DFT results

Bi2S3, nanosheet, bilayer, parallel stacking, S over Bi
functional: DFT-LDA
electron affinity (EA): 5.62 eV